Simulation summary

With DFT (PBEsol), we obtain for hexagonal UPt3 a non-f band gap (PBEsol, valence from the Hubbard-I limit) of 0.0 eV.